As measured, CdS (P63mc) has a refractive index of 2.44 (single crystal, at 633 nm, light polarisation listed as parallel, [100] acoustic wave) and a size of the birefringence of 0.018 (single crystal, at 650 nm). According to r²SCAN with spin-orbit coupling, by independent particles and with the shift to HSE06's gap, at 589 nm, wurtzite CdS [No. 186] (based on the r²SCAN-rVV10 crystal structure) has a refractive index of 2.47 and a birefringence of 0.00268.

As measured, SrS (Fm-3m) has a refractive index of 2.107 (at 589 nm, 298 K). At the r²SCAN+rVV10 with independent particles and G0W0's gap, at long wavelengths level, rock-salt SrS [Fm-3m] (on the r2SCAN+rVV10 structure) shows a refractive index of 1.98 and a birefringence of 0.000.